DFT results

Crystal  Symmetry  Method  Average volume per atom [Å^3/atom]
monoclinic Rb2AgTlI4  P2/m  SevenNet-0+D3(BJ) (machine-learned potential)  41.6